Computed values

MgCdZnSe3 [P3m1]; DFT (PBEsol); calculated smallest direct gap 0.983 eV
MnCu2GeSe4 [No. 121], Co incorporated on the Cu sublattice, site fraction 1/8; DFT (PBEsol); density of states within about 0.4 eV of the Fermi level 0.358 states/eV per atom; spin polarisation near the Fermi level -15.34 %; net spin moment of the cell 20.24 μB; largest spin moment on one atom 3.983 μB
V7Mo2 [C2/m], (100) surface, 9.0 Å film; r²SCAN+D3(BJ)-ATM (remark: doubtful: it includes the strain energy of another functional's geometry); surface energy 3.3 J/m2
ordered Mg0.5Zn0.5O [No. 129], (100) facet, 6.0 Å thick film; DFT (r2SCAN); ionization energy 4.9 eV